Relaxed structures from a DFT study of Ti(NMe2)4 adsorbed on bare Pt(111)

They can include metastable forms and reference structures, such as a clean host or a free molecule. Learned potentials proposed many of the starting structures, and made any amorphous part.

A slab (C8H24N4Pt64Ti), relaxed in r2SCAN+rVV10 with the first 32 atoms held:
101
Lattice="11.1024 0 0 -5.5512 9.615 0 0 0 31" pbc="T T F"
Pt 0 1.603 5
Pt 2.776 1.603 5
Pt 5.551 1.603 5
Pt 8.327 1.603 5
Pt -1.388 4.006 5
Pt 1.388 4.006 5
Pt 4.163 4.006 5
Pt 6.939 4.006 5
Pt -2.776 6.41 5
Pt 0 6.41 5
Pt 2.776 6.41 5
Pt 5.551 6.41 5
Pt -4.163 8.814 5
Pt -1.388 8.814 5
Pt 1.388 8.814 5
Pt 4.163 8.814 5
Pt 1.388 0.801 7.266
Pt 4.163 0.801 7.266
Pt 6.939 0.801 7.266
Pt 9.715 0.801 7.266
Pt 0 3.205 7.266
Pt 2.776 3.205 7.266
Pt 5.551 3.205 7.266
Pt 8.327 3.205 7.266
Pt -1.388 5.609 7.266
Pt 1.388 5.609 7.266
Pt 4.163 5.609 7.266
Pt 6.939 5.609 7.266
Pt -2.776 8.012 7.266
Pt 0 8.012 7.266
Pt 2.776 8.012 7.266
Pt 5.551 8.012 7.266
Pt 8.328 0.009 9.489
Pt -1.402 2.444 9.546
Pt 1.381 2.405 9.487
Pt 4.168 2.406 9.485
Pt 6.955 2.448 9.547
Pt -0.046 4.8 9.543
Pt 2.776 4.82 9.472
Pt 5.598 4.8 9.546
Pt -4.134 7.178 9.547
Pt -1.416 7.175 9.543
Pt 1.38 7.206 9.489
Pt 4.172 7.207 9.489
Pt -2.777 9.607 9.487
Pt 0.011 9.609 9.472
Pt 5.542 9.608 9.476
Pt 8.323 4.805 9.816
Pt 0.017 1.571 11.749
Pt 5.537 1.578 11.736
Pt 1.42 4.005 11.736
Pt 4.135 4.005 11.735
Pt -1.371 8.842 11.737
Pt 8.328 1.544 11.774
Pt 2.775 1.601 11.778
Pt 0.053 6.438 11.773
Pt 2.778 6.416 11.788
Pt 5.503 6.442 11.774
Pt -4.18 8.842 11.75
Pt 1.395 8.811 11.788
Pt 4.16 8.811 11.791
Pt -1.337 3.973 12.077
Pt 6.91 3.992 12.106
Pt -2.774 6.47 12.078
H 1.087 3.824 14.133
H -1.615 8.609 14.135
H 5.539 1.918 14.201
N -1.02 3.779 14.16
N 6.524 3.783 14.205
H 4.418 3.918 14.198
N -2.758 6.837 14.161
H 7.291 1.803 14.28
H 9.166 1.868 14.298
Ti 8.308 4.793 14.315
H 0.34 5.405 14.345
H 5.237 5.471 14.263
H -0.66 7.142 14.334
H 6.237 7.057 14.313
H -0.184 1.85 14.381
H -3.961 8.558 14.389
C 6.44 2.379 14.634
C 0.251 4.354 14.618
C 5.283 4.448 14.628
C -1.599 7.617 14.616
C -1.079 2.408 14.692
C -3.953 7.504 14.701
H 6.373 2.311 15.725
H 0.346 4.225 15.701
H 5.191 4.437 15.719
H -1.654 7.758 15.7
H -1.126 2.451 15.788
H -3.934 7.442 15.796
N 8.302 4.79 16.282
H -0.949 5.825 16.3
H 6.531 3.797 16.865
C -1.688 5.41 16.98
C 7.399 4.286 17.291
H -1.173 4.684 17.628
H -2.036 6.227 17.632
H 7.904 3.559 17.945
H 7.04 5.099 17.941

A slab (C8H24N4Pt64Ti), relaxed in r2SCAN+rVV10 with the first 32 atoms held:
101
Lattice="11.1024 0 0 -5.5512 9.615 0 0 0 31" pbc="T T F"
Pt 0 1.603 5
Pt 2.776 1.603 5
Pt 5.551 1.603 5
Pt 8.327 1.603 5
Pt -1.388 4.006 5
Pt 1.388 4.006 5
Pt 4.163 4.006 5
Pt 6.939 4.006 5
Pt -2.776 6.41 5
Pt 0 6.41 5
Pt 2.776 6.41 5
Pt 5.551 6.41 5
Pt -4.163 8.814 5
Pt -1.388 8.814 5
Pt 1.388 8.814 5
Pt 4.163 8.814 5
Pt 1.388 0.801 7.266
Pt 4.163 0.801 7.266
Pt 6.939 0.801 7.266
Pt 9.715 0.801 7.266
Pt 0 3.205 7.266
Pt 2.776 3.205 7.266
Pt 5.551 3.205 7.266
Pt 8.327 3.205 7.266
Pt -1.388 5.609 7.266
Pt 1.388 5.609 7.266
Pt 4.163 5.609 7.266
Pt 6.939 5.609 7.266
Pt -2.776 8.012 7.266
Pt 0 8.012 7.266
Pt 2.776 8.012 7.266
Pt 5.551 8.012 7.266
Pt 5.557 0.003 9.495
Pt -1.366 2.396 9.512
Pt 6.938 2.401 9.489
Pt 0.001 4.805 9.493
Pt 2.78 4.809 9.496
Pt 5.549 4.808 9.488
Pt 8.325 4.805 9.5
Pt -4.158 7.233 9.51
Pt -1.389 7.214 9.493
Pt 1.388 7.212 9.502
Pt 2.761 0.014 9.556
Pt 1.393 2.384 9.553
Pt 4.13 2.383 9.555
Pt 4.172 7.239 9.55
Pt 2.806 9.606 9.552
Pt 5.547 9.613 9.57
Pt 5.568 1.606 11.78
Pt 8.317 1.634 11.77
Pt -1.386 4.008 11.779
Pt 1.368 4.022 11.765
Pt 4.176 4.019 11.778
Pt 6.943 4.007 11.794
Pt -2.774 6.41 11.778
Pt -0.004 6.407 11.79
Pt 2.768 6.401 11.772
Pt 5.579 6.386 11.769
Pt -1.379 8.792 11.766
Pt 1.377 8.812 11.776
Pt -0.003 1.609 11.891
Pt -4.161 8.803 11.889
Pt 2.778 1.601 11.985
Pt 4.171 8.821 11.983
N 2.647 1.554 14.057
H -1.394 2.65 14.128
H -2.699 7.79 14.111
N 4.298 8.868 14.056
H 8.519 0.895 14.234
H 1.702 3.444 14.243
H -1.552 9.545 14.242
Ti 0.702 0.393 14.261
H 3.481 3.495 14.279
H 3.442 6.936 14.264
H 5.222 6.967 14.251
H 2.21 8.924 14.439
H 4.734 1.527 14.453
C 2.595 2.922 14.593
C 4.329 7.499 14.59
C 3.116 9.512 14.644
C 3.835 0.926 14.652
C -0.994 2.758 15.138
H -3.56 6.649 15.143
C -3.115 7.655 15.111
H -0.532 3.754 15.199
N -0.026 1.723 15.442
N -4.109 8.665 15.418
H 3.688 0.848 15.738
H 2.588 2.878 15.687
H 4.321 7.54 15.684
H 3.256 9.586 15.731
H -2.29 7.681 15.839
H 9.27 2.734 15.85
C 0.478 1.917 16.79
C -4.625 8.433 16.755
H 0.756 2.968 16.944
H 6.205 7.377 16.879
H 1.357 1.305 16.989
H 5.594 9.036 16.961
H -0.29 1.675 17.54
H -3.865 8.66 17.518

A slab (C8H24N4Pt64Ti), relaxed in rev-vdW-DF2 with the first 32 atoms held:
101
Lattice="11.1835 0 0 -5.5917 9.6852 0 0 0 31.2263" pbc="T T F"
Pt 0 1.615 5.037
Pt 2.796 1.615 5.037
Pt 5.591 1.615 5.037
Pt 8.388 1.615 5.037
Pt -1.398 4.035 5.037
Pt 1.398 4.035 5.037
Pt 4.193 4.035 5.037
Pt 6.99 4.035 5.037
Pt -2.796 6.457 5.037
Pt 0 6.457 5.037
Pt 2.796 6.457 5.037
Pt 5.592 6.457 5.037
Pt -4.193 8.878 5.037
Pt -1.398 8.878 5.037
Pt 1.398 8.878 5.037
Pt 4.193 8.878 5.037
Pt 1.398 0.807 7.319
Pt 4.193 0.807 7.319
Pt 6.99 0.807 7.319
Pt 9.786 0.807 7.319
Pt 0 3.228 7.319
Pt 2.796 3.228 7.319
Pt 5.592 3.228 7.319
Pt 8.388 3.228 7.319
Pt -1.398 5.65 7.319
Pt 1.398 5.65 7.319
Pt 4.193 5.65 7.319
Pt 6.99 5.65 7.319
Pt -2.796 8.07 7.319
Pt 0 8.07 7.319
Pt 2.796 8.07 7.319
Pt 5.592 8.07 7.319
Pt 2.796 4.854 9.541
Pt 0.011 9.679 9.541
Pt 5.581 9.678 9.545
Pt 8.388 0.008 9.558
Pt 1.391 2.423 9.555
Pt 4.197 2.423 9.554
Pt -1.412 2.462 9.613
Pt 7.005 2.465 9.615
Pt -0.045 4.834 9.611
Pt 5.638 4.834 9.615
Pt -4.165 7.23 9.614
Pt -1.427 7.228 9.611
Pt 1.39 7.259 9.559
Pt 4.202 7.259 9.558
Pt -2.798 9.678 9.555
Pt 8.385 4.841 9.88
Pt 0.016 1.584 11.829
Pt 5.575 1.59 11.818
Pt 1.428 4.032 11.818
Pt 4.165 4.032 11.817
Pt -4.211 8.905 11.831
Pt -1.384 8.905 11.818
Pt 2.794 1.612 11.86
Pt 8.387 1.559 11.855
Pt 0.047 6.482 11.853
Pt 2.797 6.461 11.869
Pt 5.546 6.485 11.855
Pt 1.403 8.875 11.869
Pt 4.189 8.874 11.872
Pt -1.351 4.002 12.164
Pt 6.961 4.02 12.194
Pt -2.797 6.513 12.165
H 1.084 3.884 14.229
H -1.641 8.665 14.231
H 5.614 1.922 14.279
N -1.032 3.811 14.267
N 6.579 3.81 14.32
H 4.463 3.941 14.289
N -2.787 6.883 14.269
H 7.378 1.832 14.409
H 9.245 1.883 14.403
Ti 8.368 4.83 14.42
H 5.285 5.505 14.384
H 6.278 7.089 14.422
H -0.679 7.19 14.441
H -0.173 1.881 14.485
H 0.31 5.463 14.453
H -4.006 8.609 14.486
C 6.502 2.4 14.742
C 0.236 4.403 14.725
C 5.329 4.47 14.738
C -1.626 7.668 14.722
C -1.079 2.435 14.799
C -3.989 7.549 14.807
H 6.404 2.324 15.839
H 0.339 4.269 15.815
H 5.221 4.445 15.836
H -1.68 7.82 15.813
H -1.126 2.474 15.904
H -3.97 7.496 15.912
N 8.381 4.836 16.401
H -0.949 5.889 16.44
H 6.601 3.824 16.968
C -1.698 5.462 17.113
C 7.472 4.315 17.403
H -1.181 4.731 17.77
H -2.061 6.278 17.773
H 7.982 3.578 18.059
H 7.104 5.126 18.067

A slab (C8H24N4Pt64Ti), relaxed in vdW-DF2 with the first 32 atoms held:
101
Lattice="11.6431 0 0 -5.8215 10.0832 0 0 0 32.5097" pbc="T T F"
Pt 0 1.681 5.243
Pt 2.911 1.681 5.243
Pt 5.821 1.681 5.243
Pt 8.732 1.681 5.243
Pt -1.456 4.201 5.243
Pt 1.456 4.201 5.243
Pt 4.366 4.201 5.243
Pt 7.277 4.201 5.243
Pt -2.911 6.722 5.243
Pt 0 6.722 5.243
Pt 2.911 6.722 5.243
Pt 5.821 6.722 5.243
Pt -4.366 9.243 5.243
Pt -1.456 9.243 5.243
Pt 1.456 9.243 5.243
Pt 4.366 9.243 5.243
Pt 1.456 0.84 7.62
Pt 4.366 0.84 7.62
Pt 7.277 0.84 7.62
Pt 10.188 0.84 7.62
Pt 0 3.361 7.62
Pt 2.911 3.361 7.62
Pt 5.821 3.361 7.62
Pt 8.732 3.361 7.62
Pt -1.456 5.882 7.62
Pt 1.456 5.882 7.62
Pt 4.366 5.882 7.62
Pt 7.277 5.882 7.62
Pt -2.911 8.402 7.62
Pt 0 8.402 7.62
Pt 2.911 8.402 7.62
Pt 5.821 8.402 7.62
Pt 8.74 0.022 9.943
Pt 1.443 2.533 9.938
Pt 4.387 2.533 9.935
Pt 2.917 5.059 9.926
Pt 1.443 7.556 9.943
Pt 4.388 7.558 9.944
Pt -2.906 10.066 9.938
Pt 0.019 10.081 9.926
Pt 5.817 10.08 9.93
Pt -1.481 2.592 10.018
Pt 7.319 2.596 10.009
Pt -0.081 5.038 10.02
Pt 5.907 5.041 10.009
Pt -4.316 7.504 10.018
Pt -1.498 7.495 10.021
Pt 8.723 5.036 10.518
Pt 0.027 1.664 12.308
Pt 2.93 1.692 12.326
Pt 5.835 1.687 12.288
Pt 1.497 4.212 12.293
Pt 4.375 4.211 12.287
Pt -4.364 9.274 12.309
Pt -1.423 9.277 12.293
Pt 8.745 1.61 12.352
Pt 2.931 6.733 12.364
Pt 0.097 6.776 12.355
Pt 5.768 6.773 12.351
Pt 1.475 9.256 12.364
Pt 4.379 9.251 12.368
Pt -1.388 4.185 12.809
Pt -2.877 6.792 12.808
Pt 7.319 4.236 12.865
H 5.939 2.111 15.012
N -1.089 3.995 14.984
N 6.904 4.012 15.047
H 1.039 4.074 14.974
H 4.779 4.178 15.002
N -2.869 7.144 14.983
H -1.691 8.918 14.972
H 7.692 2.024 15.134
H 9.641 2.063 15.129
H 5.617 5.72 15.115
H 6.651 7.372 15.141
H -0.246 2.044 15.186
Ti -2.908 5.045 15.166
H 0.268 5.645 15.167
H -0.753 7.44 15.151
H -4.091 8.881 15.196
C 0.2 4.596 15.447
C -1.681 7.928 15.441
C -1.136 2.595 15.511
C 6.82 2.578 15.467
C 5.635 4.69 15.456
C -4.085 7.834 15.518
H 0.29 4.488 16.532
H 5.519 4.664 16.545
H -1.718 8.057 16.527
H 6.733 2.501 16.555
H -1.169 2.623 16.607
H -4.072 7.789 16.614
N -2.893 5.054 17.174
H -1.026 6.095 17.24
H 6.951 4.057 17.73
C -1.775 5.68 17.907
C 7.809 4.538 18.179
H -1.275 4.947 18.558
H -2.137 6.493 18.554
H 8.302 3.806 18.837
H 7.442 5.352 18.824
